First-principles data

## clean bixbyite In2O3(111) surface, surface O atom (bonded to In, and to Mo of the adsorbate; 1.0 Å above the adsorbate-free surface's top heavy atom) beside reacted MoO2Cl2 (split into ClMoO2 (on In and O) and Cl (on In)), θ = 0.56 nm⁻²
r2SCAN+rVV10 results
remark: other products may be lower
bonded O–In distance: 2.29 Å
O–Mo bond length to the adsorbate: 1.74 Å